At the r2SCAN level, Ti3Co2Ag3 in P-62m (remark: without LO-TO splitting) shows a highest zone-center phonon frequency of 260 cm⁻¹.

According to LDA, LiYPdSi in F-43m has a volume of 15.8 Å³ per atom.

At the PET-OMat-S (machine-learned potential) level, SrMgSb in I4/mmm (lattice parameters set to CaMgSb values) shows a lowest optical phonon at the zone centre (negative if imaginary) of 68.51 cm⁻¹.

At the PET-OMAD-S+D3(BJ) (machine-learned potential) level, Al5As2Sb3 in I-4m2 (+1% biaxial strain in the (001) plane) shows an energy relative to the unstrained cell of 1.326 meV/atom and a mean in-plane stress, positive in tension of 0.820 GPa.

According to PBEsol, CsKRb2Te2 in P-3m1 has a formation energy of -0.96 eV per atom.

According to PET-OMAD-S (machine-learned potential), Hg4SSe2Te in C2/m (on the lattice of Sn4SSe2Te) (remark: without LO-TO splitting) has a highest zone-center phonon frequency of 168 cm⁻¹.

According to PBEsol, Ti3MoCN3 in Pmm2 has a calculated band gap of 0.00 eV.

At the r2SCAN level, GaAl2B2N5 in R3m shows a hole mass (harmonic mean over directions) of 0.777 m_e.

According to PBEsol, InScO3 in R3c has a bulk modulus of 175 GPa.

According to PBEsol, NbAu3 in P4/mmm has a lowest optical phonon at the zone centre (negative if imaginary) of 67.22 cm⁻¹.

At the HISS level, Sr8RuIr3 in Pm-3m (+1% uniaxial strain along [111]) shows a density of states within about 0.4 eV of the Fermi level of 0.593 states/eV per atom, an energy relative to the unstrained cell of 0.144 meV/atom and a uniaxial stress, positive in tension of 0.161 GPa.

According to HSE06, K2HgSnSe4 in I-42m ((001) in-plane biaxial strain of +3%, no out-of-plane cell relaxation) has a calculated band gap of 2.42 eV. In experiments on unstrained K2HgSnSe4 (tetragonal), the band gap is 2.01 eV.